Computed values

We ran r2SCAN+rVV10 on K2TlUS4 (P2/m) and found that its largest spin moment within a sphere is 1.20 μB.
We ran r2SCAN on FeIrScZr (F-43m) and found that its nearest neighbours (Sc–Ir) is 2.78 Å and its nearest neighbours (Zr–Fe) is 2.78 Å.
When Zr3Zn5 (Cmcm) is calculated with r2SCAN, the states at the Fermi level per eV per atom of its element (Zr 4d) is 1.25 and the states at the Fermi level per eV per atom of its element (Zn 3d) is 0.019.
When K$_{3}$LaTe$_{6}$Y$_{2}$ (C2/m) is calculated with r2SCAN+rVV10, the mean Bader charge (K) is 0.79 e, the mean Bader charge (La) is 1.76 e, the mean Bader charge (Y) is 1.89 e and the mean Bader charge (Te) is -1.32 e.
When CuPdPtS$_{4}$ (Imma) is calculated with r2SCAN, the computed band gap with spin-orbit coupling is 0.00 eV.
When the Mössbauer hyperfine parameters of 155Gd in Ag2 Fe1 Gd1 O4 (#164) is calculated with r2SCAN, the isomer shift against a source in SmPd3 (Gd) is 0.42 mm/s, the quadrupole coupling (Gd) is 3.43 mm/s, the field gradient Vzz (Gd) is 7.80 ×10²¹ V/m² and the field gradient's asymmetry (Gd) is 0.07.
When CGaTa$_{2}$ (R-3m) is calculated with r2SCAN, the reflectance (450 nm) is 45 %, the reflectance (550 nm) is 48 %, the reflectance (633 nm) is 47 % and the reflectance (650 nm) is 47 %.
We ran r2SCAN on N$_{4}$TaTi$_{2}$Zr (P2/m) and found that its mean Bader charge (Zr) is 1.97 e, its mean Bader charge (Ti) is 1.80 e, its mean Bader charge (Ta) is 2.01 e and its mean Bader charge (N) is -1.89 e.